Simulation summary

compound & space group & method & result & experiment \\
\hline
cubic FeSeS & P213 & r2SCAN shifted to the HSE06 gap & refractive index in the long-wavelength limit 3.59; ε∞ 12.9; real part of the complex refractive index at 589 nm 4.09; absorption threshold for vertical transitions at α = 1 μm⁻¹ 2.27 eV; calculated energy difference ΔE (absorption onset minus band gap) 0.43 eV; absorption threshold for vertical transitions at α = 10 μm⁻¹ 2.74 eV & - \\
Ag2MgP2S6 & C2/c & r2SCAN shifted to the HSE06 gap & refractive index in the long-wavelength limit 2.39; ε∞ 5.69; real part of the complex refractive index at 589 nm 2.50; long-wavelength Δn 0.325; Δn at 589 nm 0.379; Abbe's number 16 & - \\
monoclinic C11H9AgCl4N2O2 & P21 & r2SCAN+rVV10 shifted to the HSE06 gap & refractive index in the long-wavelength limit 1.83; ε∞ 3.34; real part of the complex refractive index at 589 nm 1.88; long-wavelength Δn 0.214; Δn at 589 nm 0.231; Abbe's number 22 & - \\
monoclinic RbNaZrO3 & C2/c & r2SCAN shifted to the HSE06 gap & refractive index in the long-wavelength limit 1.75; ε∞ 3.07; real part of the complex refractive index at 589 nm 1.78; long-wavelength Δn 0.082; Δn at 589 nm 0.087; Abbe's number 42 & - \\
C22H26Cd2N8O18 & P-1 & r2SCAN+rVV10 shifted to the HSE06 gap & refractive index in the long-wavelength limit 1.70; ε∞ 2.89; real part of the complex refractive index at 589 nm 1.74; long-wavelength Δn 0.304; Δn at 589 nm 0.337; Abbe's number 25 & - \\
LiHAt & C2/m & r2SCAN shifted to the HSE06 gap+SOC & refractive index in the long-wavelength limit 1.85; ε∞ 3.44; real part of the complex refractive index at 589 nm 1.92; long-wavelength Δn 0.052; Δn at 589 nm 0.061; Abbe's number 18 & - \\
Rb3Nd2BiSe6 & C2/m & r2SCAN+rVV10 shifted to the HSE06 gap & refractive index in the long-wavelength limit 2.45; ε∞ 6.01; real part of the complex refractive index at 589 nm 2.65; long-wavelength Δn 0.169; Δn at 589 nm 0.241; Abbe's number 8.9 & - \\
FrFe2Te3 & Cmcm & r2SCAN+rVV10 shifted to the HSE06 gap & refractive index in the long-wavelength limit 2.87; ε∞ 8.21; real part of the complex refractive index at 589 nm 3.49; long-wavelength Δn 0.357; Δn at 589 nm 0.217; absorption threshold for vertical transitions at α = 1 μm⁻¹ 1.60 eV & - \\
NaY2OsO6 & P21/c & r2SCAN shifted to the HSE06 gap & refractive index in the long-wavelength limit 2.11; ε∞ 4.44; real part of the complex refractive index at 589 nm 2.19; long-wavelength Δn 0.056; Δn at 589 nm 0.065; Abbe's number 13 & - \\
monoclinic BaSbF6 & C2/m & r2SCAN shifted to the HSE06 gap & refractive index in the long-wavelength limit 1.57; ε∞ 2.46; real part of the complex refractive index at 589 nm 1.09; long-wavelength Δn 0.005; Δn at 589 nm 0.014; absorption threshold for vertical transitions at α = 1 μm⁻¹ 1.67 eV & - \\
cubic KTl2MoF6 & Fm-3m & r2SCAN+U shifted to the HSE06 gap & refractive index in the long-wavelength limit 1.73; ε∞ 3.01; real part of the complex refractive index at 589 nm 1.77; absorption threshold for vertical transitions at α = 1 μm⁻¹ 4.17 eV; calculated energy difference ΔE (absorption onset minus band gap) 1.83 eV; absorption threshold for vertical transitions at α = 10 μm⁻¹ 5.32 eV & - \\
Cs3Ca2I2Cl5 & I4/mmm & r2SCAN shifted to the HSE06 gap+SOC & refractive index in the long-wavelength limit 1.72; ε∞ 2.94; real part of the complex refractive index at 589 nm 1.74; long-wavelength Δn 0.017; Δn at 589 nm 0.020; Abbe's number 36 & - \\
Sr3Ti2MoO9 & C2/m & r2SCAN+U shifted to the HSE06 gap & refractive index in the long-wavelength limit 2.44; ε∞ 5.94; real part of the complex refractive index at 589 nm 3.48; long-wavelength Δn 0.047; Δn at 589 nm 0.456; absorption threshold for vertical transitions at α = 1 μm⁻¹ 2.07 eV & - \\
Ba3SrBi2S & Immm & r2SCAN shifted to the HSE06 gap+SOC & refractive index in the long-wavelength limit 3.16; ε∞ 9.98; real part of the complex refractive index at 589 nm 3.31; long-wavelength Δn 0.247; Δn at 589 nm 0.261; absorption threshold for vertical transitions at α = 1 μm⁻¹ 0.81 eV & - \\
orthorhombic Fr3RbF4 & Cmmm & r2SCAN shifted to the HSE06 gap+SOC & refractive index in the long-wavelength limit 1.56; ε∞ 2.45; real part of the complex refractive index at 589 nm 1.58; long-wavelength Δn 0.003; Δn at 589 nm 0.003; Abbe's number 66 & - \\
Ca5P4 & Cmce & r2SCAN shifted to the HSE06 gap & refractive index in the long-wavelength limit 2.78; ε∞ 7.70; real part of the complex refractive index at 589 nm 3.16; long-wavelength Δn 0.047; Δn at 589 nm 0.108; absorption threshold for vertical transitions at α = 1 μm⁻¹ 1.81 eV & - \\
monoclinic ordered InGa0.5Al0.5S3 & C2/c & r2SCAN shifted to the HSE06 gap & refractive index in the long-wavelength limit 2.40; ε∞ 5.74; real part of the complex refractive index at 589 nm 2.55; long-wavelength Δn 0.025; Δn at 589 nm 0.055; absorption threshold for vertical transitions at α = 1 μm⁻¹ 2.69 eV & - \\
monoclinic Cs2Hf2O5 & C2/m & r2SCAN shifted to the HSE06 gap & refractive index in the long-wavelength limit 1.80; ε∞ 3.24; real part of the complex refractive index at 589 nm 1.83; long-wavelength Δn 0.100; Δn at 589 nm 0.106; Abbe's number 45 & - \\
tetragonal ordered Rb0.5Na0.5MgSb & P4mm & r2SCAN+rVV10 shifted to the HSE06 gap & refractive index in the long-wavelength limit 2.79; ε∞ 7.79; real part of the complex refractive index at 589 nm 3.34; long-wavelength Δn 0.050; Δn at 589 nm 0.087; absorption threshold for vertical transitions at α = 1 μm⁻¹ 1.61 eV & - \\
monoclinic K3SmTb2Te6 & C2/m & r2SCAN+rVV10 shifted to the HSE06 gap & refractive index in the long-wavelength limit 2.50; ε∞ 6.26; real part of the complex refractive index at 589 nm 2.81; long-wavelength Δn 0.179; Δn at 589 nm 0.327; absorption threshold for vertical transitions at α = 1 μm⁻¹ 2.81 eV & - \\
KIn2UCl8 & P2/m & r2SCAN+rVV10 shifted to the HSE06 gap & refractive index in the long-wavelength limit 2.15; ε∞ 4.61; real part of the complex refractive index at 589 nm 1.88; long-wavelength Δn 0.429; Δn at 589 nm 0.334; absorption threshold for vertical transitions at α = 1 μm⁻¹ 1.15 eV & - \\
FrRbSeO3 & P-3m1 & r2SCAN shifted to the HSE06 gap & refractive index in the long-wavelength limit 1.69; ε∞ 2.87; real part of the complex refractive index at 589 nm 1.72; long-wavelength Δn 0.076; Δn at 589 nm 0.082; Abbe's number 43 & - \\
Pb4MgTiNb2O12 & Pmm2 & r2SCAN shifted to the HSE06 gap & refractive index in the long-wavelength limit 2.38; ε∞ 5.66; real part of the complex refractive index at 589 nm 2.47; long-wavelength Δn 0.054; Δn at 589 nm 0.065; Abbe's number 21 & - \\
NaAt·2H2O & P-1 & r2SCAN shifted to the HSE06 gap+SOC & refractive index in the long-wavelength limit 1.74; ε∞ 3.03; real part of the complex refractive index at 589 nm 1.80; long-wavelength Δn 0.040; Δn at 589 nm 0.050; Abbe's number 17 & - \\
triclinic C13H7Cl3O3 & P-1 & r2SCAN+rVV10 shifted to the HSE06 gap & refractive index in the long-wavelength limit 1.88; ε∞ 3.52; real part of the complex refractive index at 589 nm 1.96; long-wavelength Δn 0.473; Δn at 589 nm 0.579; Abbe's number 12 & - \\
LiMnOsO6 & C2 & r2SCAN shifted to the HSE06 gap & refractive index in the long-wavelength limit 2.65; ε∞ 7.00; real part of the complex refractive index at 589 nm 2.90; long-wavelength Δn 0.549; Δn at 589 nm 0.613; absorption threshold for vertical transitions at α = 1 μm⁻¹ 1.56 eV & - \\
rhombohedral Co2ScSbO6 & R3 & r2SCAN+U shifted to the HSE06 gap & refractive index in the long-wavelength limit 2.02; ε∞ 4.08; real part of the complex refractive index at 589 nm 2.07; long-wavelength Δn 0.045; Δn at 589 nm 0.050; Abbe's number 31 & - \\
trigonal NaPtPuO6 & P-31c & r2SCAN shifted to the HSE06 gap & refractive index in the long-wavelength limit 2.46; ε∞ 6.07; real part of the complex refractive index at 589 nm 2.91; long-wavelength Δn 0.487; Δn at 589 nm 0.752; absorption threshold for vertical transitions at α = 1 μm⁻¹ 2.17 eV & - \\
orthorhombic (O2)ZrF5 & Cmmm & r2SCAN+rVV10 shifted to the HSE06 gap & refractive index in the long-wavelength limit 2.18; ε∞ 4.73; long-wavelength Δn 1.181; Δn at 589 nm 0.232; absorption threshold for vertical transitions at α = 1 μm⁻¹ 1.21 eV; calculated energy difference ΔE (absorption onset minus band gap) 0.11 eV & - \\
monoclinic GaPaCl5 & C2/c & r2SCAN+rVV10 shifted to the HSE06 gap & refractive index in the long-wavelength limit 1.78; ε∞ 3.17; real part of the complex refractive index at 589 nm 1.81; long-wavelength Δn 0.082; Δn at 589 nm 0.089; Abbe's number 34 & - \\
type-II clathrate Si & Fd-3m & r2SCAN shifted to the HSE06 gap & refractive index in the long-wavelength limit 3.03; ε∞ 9.19; real part of the complex refractive index at 589 nm 3.39; absorption threshold for vertical transitions at α = 1 μm⁻¹ 2.58 eV; calculated energy difference ΔE (absorption onset minus band gap) 0.59 eV; absorption threshold for vertical transitions at α = 10 μm⁻¹ 3.01 eV & Si (diamond, Fd-3m): refractive index = 3.45 (298 K); Si (phase not stated): electronic permittivity = 12 (n-type, from image-force lowering at Au contacts; same value as infrared optical (3-15 um), Schottky barrier photoelectric threshold) \\
CsTiS2 & Ama2 & r2SCAN+rVV10 shifted to the HSE06 gap & refractive index in the long-wavelength limit 2.03; ε∞ 4.13; real part of the complex refractive index at 589 nm 2.18; long-wavelength Δn 0.407; Δn at 589 nm 0.545; absorption threshold for vertical transitions at α = 1 μm⁻¹ 2.41 eV & - \\